DFT results

- Al₅Cu₄Rh (space group C2/m): DFT-HSE06 density of states within about 0.2 eV of the Fermi level 0.228 states/eV per atom